First-principles data

We ran MS-PBEl on Ag2CuAl (Imm2) (on the lattice of Ag2CuIn) and found that its DOS within ~0.2 eV of EF is 0.309 states/eV per atom and its mean Fermi speed is 11.34 10⁵ m/s.

When YCu5As (P4/mmm) is calculated with vdW-DF3-opt2, the DOS within ~0.2 eV of EF is 0.437 states/eV per atom.

We ran vdW-DF2 on In2Al3AsBi4 (R3m) and found that its DOS within ~0.2 eV of EF is 0.163 states/eV per atom.

When MnCd3O4 (Pmmm) is calculated with PBEsol+SOC (remark: not the ground state), the DOS within ~0.2 eV of EF is 0.148 states/eV per atom, the largest local spin magnetic moment μ_spin is 4.378 μ_B and the largest orbital moment magnitude on any atom is 0.002 μ_B.

We ran LDA on YGa (Cmcm) (same cell size and shape as YSi) and found that its DOS within ~0.2 eV of EF is 0.828 states/eV per atom and its mean Fermi speed is 3.028 10⁵ m/s.

We ran SG4 on VCr2 (Fd-3m) and found that its DOS within ~0.2 eV of EF is 1.354 states/eV per atom.

When MgNbIrNi (F-43m) is calculated with WC, the DOS within ~0.2 eV of EF is 0.823 states/eV per atom and the mean Fermi speed is 3.245 10⁵ m/s.

When MnRuP4 (P2/m) is calculated with LDA, the DOS within ~0.2 eV of EF is 0.451 states/eV per atom, the spin polarization near the Fermi level is -62.44 % and the largest local spin magnetic moment μ_spin is 0.884 μ_B.

We ran HSE12s+SOC on NiAgAl2 (R3m) and found that its DOS within ~0.2 eV of EF is 0.273 states/eV per atom and its mean Fermi speed is 7.990 10⁵ m/s.

We ran r2SCAN on Ba2Mg3In (R-3m) and found that its DOS within ~0.2 eV of EF is 0.806 states/eV per atom.

We ran HSE12 on PdNi2Sn4 (R-3m) (at 4 GPa) and found that its DOS within ~0.2 eV of EF is 0.241 states/eV per atom.

We ran LAK on B2 CoGa (Pm-3m) (biaxial ε∥ = +3%, (111) plane) and found that its DOS within ~0.2 eV of EF is 0.625 states/eV per atom, its mean Fermi speed is 2.281 10⁵ m/s, its energy difference ΔE with respect to the unstrained lattice is 24.88 meV/atom and its direction-averaged in-plane stress σip (positive for tension) is 10.44 GPa.

We ran r2SCAN+D3(BJ) on Rh2CdHg3 (Cmmm) and found that its DOS within ~0.2 eV of EF is 0.338 states/eV per atom.

When YTiPt4Al2 (P-6m2) is calculated with WC, the DOS within ~0.2 eV of EF is 0.656 states/eV per atom.

We ran vdW-DF-cx on Mg2ScSn (P4/mmm) (biaxial ε∥ = +1.2%, (001) plane) and found that its DOS within ~0.2 eV of EF is 0.389 states/eV per atom, its mean Fermi speed is 6.189 10⁵ m/s, its energy difference ΔE with respect to the unstrained lattice is 2.541 meV/atom and its direction-averaged in-plane stress σip (positive for tension) is 1.629 GPa.

We ran LDA on WAlO4 (Cmmm) and found that its DOS within ~0.2 eV of EF is 0.223 states/eV per atom.

We ran HSE06 on NiGe (P213) (remark: doubtful: the average over energy may be far from the value at the Fermi level itself, and can even change the other way) and found that its DOS within ~0.2 eV of EF is 0.249 states/eV per atom.

When TaCr2 (Fd-3m) is calculated with rev-vdW-DF2, the DOS within ~0.2 eV of EF is 1.033 states/eV per atom.

When La2AuZn (Pm) is calculated with r2SCAN+SOC, the DOS within ~0.2 eV of EF is 1.005 states/eV per atom and the mean Fermi speed is 2.645 10⁵ m/s.

We ran r2SCAN on antiperovskite Ni3ZnC (biaxial ε∥ = +0.8%, (001) plane) and found that its DOS within ~0.2 eV of EF is 0.916 states/eV per atom, its energy difference ΔE with respect to the unstrained lattice is 1.713 meV/atom and its direction-averaged in-plane stress σip (positive for tension) is 3.205 GPa.

We ran PBEsol on SrAuZnSi2 (I-4m2) and found that its DOS within ~0.2 eV of EF is 0.225 states/eV per atom, its VRH shear modulus G is 51.11 GPa, its Hill-averaged Young's modulus is 128.4 GPa, its stiffness matrix element C11 is 154.3 GPa, its stiffness matrix element C12 is 34.09 GPa and its stiffness matrix element C13 is 63.02 GPa.

When TaPtNi2 (I4/mmm) is calculated with rMS-RPBEl, the DOS within ~0.2 eV of EF is 0.392 states/eV per atom and the mean Fermi speed is 4.437 10⁵ m/s.

We ran PBEsol on AlB2-type zirconium boride (P6/mmm) (shear strain of +1.5% between the [0001] and [1-100] directions) and found that its DOS within ~0.2 eV of EF is 0.109 states/eV per atom, its direction-averaged ρλ is 22.53 10⁻¹⁶ Ω m², its energy difference ΔE with respect to the unstrained lattice is 1.866 meV/atom and its stress in shear is 3.968 GPa.

When ScGaAl (P-6m2) is calculated with HSE06, the DOS within ~0.2 eV of EF is 0.316 states/eV per atom and the mean Fermi speed is 6.725 10⁵ m/s.